Simulation summary

Q: What does optB86b-vdW on r2SCAN geometries give for a substitutional zinc impurity at the silicon site in cubic trimolybdenum silicide (Pm$\bar{3}$n) (rich limits set by the pure elements or spontaneous vacancies, ignoring other compounds) (remark: not checked against measurements)?
A: The solution energy of Zn under Mo-rich conditions, relative to bulk Zn is -0.15 eV and the solution energy of Zn under Si-rich conditions, relative to bulk Zn is 1.07 eV.

Q: What does r²SCAN give for Rh on W's site in W2C (P-31m) (remark: not checked against measurements)?
A: The heat of solution of rhodium (references: bulk Rh and bulk W) is 0.58 eV.

Q: What does r²SCAN give for a substitutional silver impurity at the silicon site in cubic trinickel silicide (Pm$\bar{3}$m) (remark: not checked against measurements)?
A: The heat of solution of silver (references: bulk Ag and bulk Si) is 3.42 eV.

Q: What does r²SCAN give for an Mo atom inserted into amorphous TiSi$_{2}$O$_{6}$ (charge +3, Fermi level at mid-gap, mean over cells' lowest sites) (remark: not checked against measurements; a learned potential made the glass)?
A: The solution energy with respect to elemental bulk Mo is 1.00 eV and the solution energy relative to a free molybdenum atom is -4.61 eV.

Task: estimate the DD-PBE0 on r2SCAN geometries result for a-SiO$_{2}$ (1 OH : 6 Si) with a single Y interstitial (charge +2, Fermi level at mid-gap, mean over cells' lowest sites) (remark: not checked against measurements; the glass is a bond-switching model).
Answer: solution energy relative to a free yttrium atom -6.00 eV

Task: estimate the HSE06 on r2SCAN geometries result for an excess Y atom dissolved in OSG (SiCOH) with 1 methyl : 3 Si (charge 0, mean over cells' lowest sites) (remark: not checked against measurements; the glass is a bond-switching model).
Answer: solution energy relative to a free yttrium atom -3.32 eV

Q: What does r²SCAN give for a substitutional antimony impurity at the oxygen site in tetragonal iridium oxide (P4$_{2}$/mnm) (remark: not checked against measurements)?
A: The Sb impurity formation energy, referenced to bulk Sb and O$_{2}$ is 7.53 eV.

Task: estimate the PBE0-D3(BJ) on r2SCAN+rVV10 geometries result for one CO2 molecule in As$_{2}$Se$_{3}$ in non-crystalline form (at one cell's lowest site, centred 2.37 Å from the nearest atom of the undisturbed glass, closest contact O to As 2.97 Å) (remark: not checked against measurements; a learned potential made the glass).
Answer: binding energy of the dissolved species in the host (free gas as zero, negative if bound) -0.10 eV